Simulation summary

hexagonal Hf3Ti2Sb3 (P63/mcm, No. 193) by PET-OMat-S (machine-learned potential) → single-crystal elastic constant C11 163.5 GPa, single-crystal elastic constant C12 158.9 GPa, single-crystal elastic constant C13 54.26 GPa, single-crystal elastic constant C33 240.2 GPa, single-crystal elastic constant C44 -7.82 GPa
orthorhombic V6Cr5In (Immm, No. 71) by HSE06 → formation energy per atom 0.38 eV atom⁻¹
La2Zn4InGa (Pmm2) by WC → electronic density of states near the Fermi level (within about 0.4 eV) 0.482 states/eV per atom
Ti4Fe (I4/m), (100) surface, 3.5 Å film by r2SCAN → γ_surf 2.31 J/m²
21R-SiC, Se atom occupying a C lattice site (site 1 of 7), dopant: Se, 3.57% by r2SCAN → cell parameter a 3.103 angstrom, cell length c 53.43 angstrom, mean dopant-site bond length (CN = 4) 2.316 angstrom, relative change in mean atomic volume 2.664 %
YVO4 (I41/amd), As substituting for V, 1 in 8 by HSE06 (remark: doubtful: it includes the strain energy of another functional's geometry) → substitution energy E_sub 3.87 eV
stannite Cu2HgSnSe4, Be atom occupying a Sn lattice site, substitution level 1/4 by HSE06 (remark: doubtful: the moment doesn't fit the electron count, so bands are partly filled on this k-mesh) → computed maximum bandgap in the neighbourhood of the Fermi energy 0.345 eV, computed energy gap between occupied and unoccupied states 0.000 eV, net spin magnetization integrated over the cell 1.25 Bohr magnetons, largest local spin magnetic moment μ_spin 0.066 Bohr magnetons [observed: undoped Cu2HgSnSe4 (tetragonal, I-42m): band gap = 0.17 eV]
BaSrAu2Sn (C2) by r2SCAN+rVV10 (remark: doubtful: it includes the strain energy of another functional's geometry) → Ba2Au2Sn–Sr2Au2Sn mixing energy (Immm endmembers as reference) 10.62 meV atom⁻¹
rhombohedral InSbTe2 (R3m, No. 160), As atom occupying a Te lattice site (site 1 of 2), substitution level 1/14 by PET-OMAD-S (machine-learned potential) → substitution energy E_sub 0.22 eV
tetragonal Rh8Pt (I4/mmm, No. 139) by HSE06 → computed energy gap 0.00 eV
hexagonal YScCSe (P63mc, No. 186), (11-20)-oriented surface, 9.0 Å thin film by PBEsol → γ_surf 1.45 J/m²
scheelite-type LuPO4, neutral O monovacancy, relative to the pure elements, supercell of 24 atoms by PBEsol → formation enthalpy 4.82 eV
triclinic Ta5Cu (P-1, No. 2) by PET-OMat-S (machine-learned potential) → volume per atom 17.4 Å^3/atom
orthorhombic GeSiO4 (Pmmm, No. 47) by evGW0@r2SCAN → computed energy gap 6.47 eV
ScZrPtPd (F-43m), (110) surface, 9.3 Å film by r2SCAN+SOC → electronic density of states near the Fermi level (within about 0.2 eV) 0.804 states/eV per atom
monoclinic SrSb2 (P21/m, No. 11) by r2SCAN-L (remark: doubtful: it includes the strain energy of another functional's geometry) → formation energy per atom -0.75 eV atom⁻¹
orthorhombic MgPtPd4 (Cmmm, No. 65), (010)-oriented surface, 11.6 Å thin film by r2SCAN+SOC (remark: doubtful: it includes the strain energy of another functional's geometry) → γ_surf 1.67 J/m²
rhombohedral Co3Cu5 (R-3m, No. 166), Pd atom occupying a Cu lattice site (next to 6 Co and 6 Cu), dopant: Pd, 20% by r2SCAN → electronic density of states near the Fermi level (within about 0.4 eV) 0.624 states/eV per atom, spin polarization near EF -54.24 %, net spin magnetization integrated over the cell 5.723 Bohr magnetons, largest local spin magnetic moment μ_spin 1.953 Bohr magnetons
hexagonal BaAgBi (P-6m2, No. 187), (11-20)-oriented surface, 4.9 Å thin film by PET-OMat-S (machine-learned potential) → γ_surf 0.48 J/m²
trigonal ScCuSe2 (P3m1, No. 156) by HSE06 → compression modulus 70 GPa
LiInI4O12, 2D sheet by LDA → CBM depth below vacuum 4.02 eV
tetragonal PtPd9Sn2 (P4/mmm, No. 123), Si atom occupying a Sn lattice site, substitution level 1/8 by r2SCAN → substitution energy E_sub 0.38 eV
Ti3SiO8 (Pm), neutral Si-on-Ti antisite (site 1 of 3), 24-atom cell, from the pure elements by MACE-MPA-0+D3(BJ) (machine-learned potential) → formation enthalpy 0.87 eV
rhombohedral Ta2W3S9Se (R3m, No. 160), neutral W monovacancy (site 2 of 3), relative to the pure elements, supercell of 45 atoms by MACE-MPA-0 (machine-learned potential) (remark: doubtful: it includes the strain energy of another functional's geometry) → formation enthalpy 4.77 eV
monoclinic In2BiSbTe4 (P2/m, No. 10), neutral Sb monovacancy, relative to the pure elements, supercell of 32 atoms by PBEsol (remark: doubtful) → formation enthalpy 0.16 eV
tetragonal Cu15In4 (P4/mmm, No. 123), Pt atom occupying a Cu lattice site (site 2 of 6), dopant: Pt, 3.33% by PBEsol → electronic density of states near the Fermi level (within about 0.4 eV) 0.320 states/eV per atom
rhombohedral HfZrIr3W (R3m, No. 160) by r2SCAN+D3(BJ) → volume per atom 16.9 Å^3/atom
CrAl12 (Im-3), (001) surface, 7.5 Å film by LDA+SOC → computed energy gap 0.00 eV
γ-GaSe (R3m), Al substituting for Se (site 2 of 2), 1 in 14 by r2SCAN+D3(BJ) → substitution energy E_sub 3.90 eV
tetragonal GaAl4N5 (I4/m, No. 87) by PET-OMat-S (machine-learned potential) → formation energy per atom -1.02 eV atom⁻¹
monoclinic Al4PAs3 (Pm, No. 6), neutral interstitial As, relative to the pure elements, supercell of 32 atoms by PBEsol (remark: doubtful) → formation enthalpy 2.64 eV
rhombohedral Mg2InCr3S8 (R-3m, No. 166), Zn atom occupying a Cr lattice site, substitution level 1/6 by PBEsol (remark: not the ground state) → computed maximum bandgap in the neighbourhood of the Fermi energy 0.354 eV, computed energy gap between occupied and unoccupied states 0.000 eV